Computed values

(101) CuBiOTe surface (P4/nmm, tetragonal)
functional: r2SCAN meta-GGA
specific surface energy: 0.37 J/m²

hafnium zirconium oxide (HfZr$_{2}$O) (C2/c, monoclinic), (11$\bar{1}$) slab
functional: DFT-LDA
specific surface energy: 2.20 J/m²

(100) Mo$_{7}$Sc$_{16}$TeO$_{48}$ surface (Fmmm, orthorhombic)
functional: r2SCAN meta-GGA
specific surface energy: 0.96 J/m²

Nd3FeO6 (Cmc21), (221) surface
functional: r2SCAN+U
remark: may be polar
specific surface energy: 1.08 J/m²

CsAu$_{2}$Bi$_{2}$ intermetallic (P2$_{1}$/m, monoclinic), (11$\bar{1}$) slab
functional: r2SCAN+rVV10
specific surface energy: 0.45 J/m²

Y$_{2}$ReAl$_{3}$ intermetallic (R$\bar{3}$m, rhombohedral), (01$\bar{1}$2) slab
functional: r2SCAN+rVV10
specific surface energy: 1.79 J/m²

Rh$_{3}$Pb$_{7}$ intermetallic (Im$\bar{3}$m, cubic), (111) slab
functional: r2SCAN meta-GGA
specific surface energy: 0.51 J/m²

(10$\bar{1}$2) hexagonal MnSb surface
functional: r2SCAN meta-GGA
specific surface energy: 0.70 J/m²

Sc3TiO6 (R-3), (0001) surface
functional: r2SCAN+rVV10
remark: perhaps lowered by a distortion
specific surface energy: 1.53 J/m²

barium dysprosium copper telluride (BaDyCuTe$_{3}$) (Cmcm, orthorhombic), (001) slab
functional: r2SCAN meta-GGA
specific surface energy: 0.45 J/m²

Hf6PtAl2 (P-62m), (21-31) surface
functional: r2SCAN meta-GGA
specific surface energy: 2.11 J/m²

Ba5Y8Zn4O21 (I4/m), (110) surface
functional: r2SCAN+rVV10
specific surface energy: 1.26 J/m²

(101) Ba$_{4}$H$_{6}$O surface (P4$_{2}$/nmc, tetragonal)
functional: r2SCAN meta-GGA
specific surface energy: 0.39 J/m²

strontium tin selenide (SrSn$_{3}$Se$_{4}$) (Pm, monoclinic), (11$\bar{1}$) slab
functional: r2SCAN+rVV10
specific surface energy: 0.44 J/m²

Lu$_{3}$Os$_{2}$Ga$_{9}$ intermetallic (Immm, orthorhombic), (100) slab
functional: r2SCAN meta-GGA
specific surface energy: 1.42 J/m²

Y$_{2}$Pd$_{5}$Ga$_{5}$ intermetallic (Pmmm, orthorhombic), (001) slab
functional: r2SCAN meta-GGA
specific surface energy: 1.17 J/m²